tetragonal V$_2$WSi$_2$ in P4/mbm; DFT-LDA; calculated band-gap energy 0.0 eV
Ba2Au in P-3m1; MS0; near-Fermi-level density of states (DOS, window half-width ≈ 0.4 eV) 0.817 states/eV per atom
trigonal Na$_2$SnSTe$_2$ in P3m1; HSE06 hybrid DFT; mean atomic volume 28 Å³/atom
orthorhombic SnSi$_7$ in Pmm2; DFT (PBEsol); lowest q = 0 optical phonon frequency ν$_{opt}$ (minus sign if imaginary) 74.65 1/cm
Sr2Zn4AlGaGe2 in Amm2; DFT (PBEsol); mean atomic volume 20 Å³/atom
tetragonal Pt$_8$NiPd in P4/m, biaxially strained by +1.6% in the (001) plane; DFT (PBEsol) (remark: without LO-TO splitting); ω$_{max}$(Γ) 204 1/cm
NaGaSe2S in Cm; PET-OMAD-S (machine-learned potential); mean atomic volume 23 Å³/atom
cubic BaSrNi$_2$O$_6$ in Fm-3m; HSE06 hybrid DFT; maximum site-projected spin moment 1.157 Bohr magnetons
In5PAs2Sb2 in Imm2; PET-MAD-S 1.6 (machine-learned potential); incompressibility 51 GPa
Mg2AlTaO6 in Fm-3m; DFT-LDA; mean electronic dielectric constant ε$_∞$ 4.466; orientationally averaged refractive index in the long-wavelength limit 2.113; optical birefringence (extraordinary minus ordinary) 0.000
Rb2AcBiS4 in P2/m; DD-RSH-CAM; calculated band-gap energy 3.1 eV
trigonal K$_6$O$_2$S in P-31m, under 6 GPa pressure; HSE06 hybrid DFT; calculated band-gap energy 2.8 eV
orthorhombic PdNiAuIn in Pmmm, -3% equibiaxial strain in (001), other strain components zero; HSE03 (remark: doubtful); average v$_F$ 6.653 10⁵ m/s
orthorhombic NbTaB$_2$ in Pmc2$_1$; DFT-LDA; calculated band-gap energy 0.0 eV
K3ScNb2O8 in P-3m1; r2SCAN+D3(BJ)-ATM; harmonic mean of the directional hole effective masses 2.925 m_0
Cs2MgPbTe4 in I-42m; DFT (PBEsol); formation energy per atom -0.7 eV/atom
trigonal PbGe$_9$Si$_2$ in P3m1; PET-MAD-S 1.6 (machine-learned potential); lowest q = 0 optical phonon frequency ν$_{opt}$ (minus sign if imaginary) 27.56 1/cm
Hf2GeN4 in I-42d, -2.4% uniaxial strain along [001]; r2SCAN meta-GGA (remark: without LO-TO splitting); ω$_{max}$(Γ) 805 1/cm
rock salt burnt lime, ε = +1.6% along [110], all other strain components zero; r2SCAN meta-GGA; ε(0) 15 [measured: unstrained CaO (Fm-3m): static permittivity 11.8 (ceramic, at 1 MHz)]
monoclinic Li$_2$Mg$_2$TlGaO$_6$ in C2, +1.5% equibiaxial strain in (001), other strain components zero; DD-r2SCANH; calculated lowest direct bandgap 4.416 eV
trigonal Sc$_3$As$_2$S in P-3m1, biaxially strained by +1.2% in the (0001) plane; HSE06 hybrid DFT; mean atomic volume 20 Å³/atom
Ga2AlAsSb2 in P3m1; DFT (PBEsol); incompressibility 56 GPa
rhombohedral FeZn$_5$ in R32; SevenNet-l3i5 (machine-learned potential) (remark: not the ground state); elastic tensor component C$_{44}$ 27.75 GPa; Poisson's ratio (Hill) 0.377; longitudinal sound speed in the polycrystalline material 4.190 km/s; isotropic aggregate V$_S$ 1.863 km/s; θ$_D$ from the mean sound velocity 259.6 K
monoclinic Mg$_2$BeS$_3$ in Cc, [010]–[001] shear strain: +1.5%; r2SCAN meta-GGA (remark: without LO-TO splitting); ω$_{max}$(Γ) 507 1/cm